Calculated properties

In4N3P (P3m1, No. 156), Ga_In (site 2 of 4), 1 in 16 / DFT (PBEsol) / substitution energy -0.25 eV